Calculated properties

- GaAlNAs (space group #25): PBE density of states within about 0.4 eV of the Fermi level 0.155 states/eV per atom
- TaNb₂Sb (space group #40): PBE density of states within about 0.4 eV of the Fermi level 0.556 states/eV per atom, energy of mixing from Nb3Sb and Ta3Sb in the Pm-3n structure -0.002 meV/atom
- Mg6GaSb (space group Pmm2), neutral Mg vacancy (site 4 of 4), 32-atom cell: PBEsol density of states within about 0.4 eV of the Fermi level 0.449 states/eV per atom
- Si4Ge3C (space group P-43m), neutral Ge vacancy, 32-atom cell: LDA density of states within about 0.4 eV of the Fermi level 0.246 states/eV per atom
- Co₄NiSi₁₀ (space group #2), neutral Ni_{Co} (site 2 of 2), 30-atom cell: r²SCAN density of states within about 0.4 eV of the Fermi level 0.238 states/eV per atom
- ZnCdTe2 (space group P4/mmm): PBE density of states within about 0.4 eV of the Fermi level 0.397 states/eV per atom
- TiIrO₄ (space group #65): LDA (VWN) density of states within about 0.4 eV of the Fermi level 0.369 states/eV per atom
- Co₂GaAl₂ (space group #156): LDA density of states within about 0.4 eV of the Fermi level 0.729 states/eV per atom
- rocksalt TaC: optB88-vdW density of states within about 0.4 eV of the Fermi level 0.321 states/eV per atom
- ordered Sn₀.₁₂₅Si₀.₃₇₅Ge₀.₅ (space group #156), Al_{Sn}, 1 in 4: LDA density of states within about 0.4 eV of the Fermi level 0.080 states/eV per atom
- rutile VO2 (space group P42/mnm): LDA density of states within about 0.4 eV of the Fermi level 0.617 states/eV per atom, spin polarisation near the Fermi level 48.89 %, largest spin moment on one atom 0.867 μB
- Nb4AsP3 (space group C2), Hf substituting for Nb (site 2 of 3), 12.5% Hf: PBEsol (remark: doubtful) density of states within about 0.4 eV of the Fermi level 0.369 states/eV per atom
- Ni3Fe (space group P4/mmm), Ga substituting for Fe, under +2.4% of biaxial strain in the (001) plane, 25% Ga: WC density of states within about 0.4 eV of the Fermi level 0.806 states/eV per atom, spin polarisation near the Fermi level -46.95 %, net spin moment of the cell 14.91 μB, largest spin moment on one atom 2.840 μB
- delta-TiN, S_{N}, 1 in 16: PBEsol density of states within about 0.4 eV of the Fermi level 0.402 states/eV per atom
- LiRuGa₂ (space group #225), Zn_{Li}, 1 in 8: LDA density of states within about 0.4 eV of the Fermi level 0.409 states/eV per atom
- Zr₄C₃N (space group #166), P_{C} (site 2 of 2), 1 in 12: r²SCAN density of states within about 0.4 eV of the Fermi level 0.199 states/eV per atom